With HSE06 ΔSCF on r²SCAN+rVV10 geometries, we obtain for a surface Ti atom (bonded to 5 O, and to O of the adsorbate; 1.3 Å below the adsorbate-free surface's top heavy atom; one of 2 alike) beside reacted HCOOH (split into CHO2 (on Ti) and H (on O)) on clean (110) face of TiO₂ in the rutile structure (adsorption density 0.87 nm⁻²) (remark: other products may be lower; less sure, as electrons probably drifted into a level that the hole pulls down; less sure for a transition metal in a compound) a Ti 2p3/2 binding energy shift relative to the substrate peak of 0.25 eV.